DFT results

r2SCAN with spin–orbit coupling predicts that holes in ZnAl2GeN4 (I-42m) has a highest power factor over relaxation time (300 K) of 32 ×10¹⁰ W/(m K² s), a highest power factor over relaxation time (600 K) of 75 ×10¹⁰ W/(m K² s) and a highest power factor over relaxation time (900 K) of 95 ×10¹⁰ W/(m K² s).

DFT (r2SCAN) gives Sr3Lu4O9 (No. 146) a calculated least direct gap of 3.81 eV.

r2SCAN+U gives FeTaO4 (No. 12) (remark: without LO-TO splitting) a highest zone-center phonon of 889 cm⁻¹.

r2SCAN+rVV10 and r2SCAN gives SrLaCuTeS2 (No. 63) a mean longitudinal polar phonon of 27 meV.